{"compound": "ZrTi3N2S2", "space_group": "P3m1", "method": "PBEsol", "formation energy [eV/atom]": -1.77}
{"compound": "In5Ga3Sb8", "space_group": "R3m, #160", "method": "PBEsol", "bulk modulus [GPa]": 45}
{"compound": "RuRhPtAl3", "space_group": "Amm2, #38", "system": "+1.5% biaxial strain parallel to (001)", "method": "r2SCAN", "lattice constant a [Å]": 3.131, "lattice constant b [Å]": 4.241, "lattice constant c [Å]": 12.41, "density [g/cm³]": 9.674, "mean distance to the nearest neighbour [Å]": 2.579, "shortest distance from Rh to its first shell of neighbours [Å]": 2.574}
{"compound": "TiO2", "space_group": "Pna2_1, #33", "system": "uniaxial strain ∥ [010]: -1%", "method": "HISS", "calculated band gap [eV]": 5.76, "experiment": "unstrained TiO2 (phase not stated): band gap = 3.04 eV"}
{"compound": "Mo2Co3Ag", "space_group": "P-6m2, #187", "method": "HSE12", "remark": "doubtful", "volume [Å³/atom]": 14.7}
{"compound": "MgRuO4", "space_group": "P2/c, #13", "method": "r2SCAN+SOC", "density of states within about 0.4 eV of the Fermi level [states/eV per atom]": 0.600}
{"compound": "Ba2Cd2Au4ZnCu", "space_group": "C222", "method": "r2SCAN", "density [g/cm³]": 9.774, "mean distance to the nearest neighbour [Å]": 2.891, "lattice constant a [Å]": 6.269, "lattice constant b [Å]": 12.28, "lattice constant c [Å]": 6.251, "mean distance from the Cu site to its 8 nearest neighbours [Å]": 2.945}
{"compound": "Cd3SnS2Se2", "space_group": "Cmmm, #65", "method": "r2SCAN+SOC", "calculated band gap [eV]": 0.00}